## interstitial B at the coincidence interface of tetragonal MoSi2(110) with bcc Ta(110), solute coverage 1 atom per 1.06 nm², 3:7 coincidence cell, 24.7° rotation, Ta strained 1.4% and -3.1%
DFT (r2SCAN) results
remark: not checked against measurements; an idealized interface, with no sites tried inside the Ta; the conductor would break within itself first
free-surface segregation energy from an interstitial site in bulk MoSi2 (negative if bound) (solute on the Ta fracture surface): -2.33 eV